First-principles data

formula & space group & functional & result & lab value \\
\hline
Ba$_{5}$Bi$_{6}$O$_{18}$ & P321 & r2SCAN & polarised reflectance contrast ΔR at 633 nm 0 points; avg. imaginary dielectric constant from band-to-band transitions (800–2500 nm) 0.5; average C$_{abs}$/V of a small sphere in water (λ = 700–1350 nm) 35.5 μm² per μm³; average C$_{abs}$/V of a small sphere in water (λ = 400–700 nm) 8.6 μm² per μm³ & - \\
PbVO$_{3}$ & Imma & r2SCAN+DMFT at 600 K with no U on the anions & optical absorption edge of the insulator at α = 5 μm⁻¹ from dynamical mean-field theory 1.3 eV; DMFT solar absorptance of an insulating film 200 nm thick 61 %; DMFT absorption coefficient at 633 nm 8.4 per μm; R(633 nm) from DMFT 19 % & - \\
K$_{2}$TaNbO$_{6}$ & R3m & DD-RSH-CAM with spin-orbit coupling & theoretical band gap 4.5 eV & KTa0.5Nb0.5O3 (alloy): band gap = 3.6 eV \\
NaRuO$_{2}$ & C2/m & r2SCAN & formation energy per atom -1.3 eV/atom & - \\